DFT results

formula; space group; functional; correction by AFQMC to the cohesive energy [eV per atom]
SrAl2Ge2O8; P-3; AFQMC on cohesion (against r²SCAN); 0.00
K2TeS4; C2/m; AFQMC on cohesion (against r²SCAN+rVV10); -0.10
LiAlGeS4; I-4; AFQMC on cohesion (against r²SCAN); 0.11
NiAs-type BaO; #194; AFQMC on cohesion (against r²SCAN); -0.10
tetragonal BLiO4Si; #82; AFQMC on cohesion (against r²SCAN+rVV10); -0.08
rhombohedral In2MgS2Se2; #166; AFQMC on cohesion (against r²SCAN+rVV10); -0.06
BiMg2InO6; R3; AFQMC on cohesion (against r²SCAN); -0.03
vacancy-ordered double perovskite Cl6Rb2Te; #225; AFQMC on cohesion (against r²SCAN+rVV10); -0.10
α-SSn; #62; AFQMC on cohesion (against r²SCAN+rVV10); -0.02
AgHgF3; R3c; AFQMC on cohesion (against r²SCAN); -0.06
T2-Al2C2Mg; #164; AFQMC on cohesion (against r²SCAN+rVV10); -0.19
rhombohedral CaCsN3O6; #146; AFQMC on cohesion (against r²SCAN); -0.08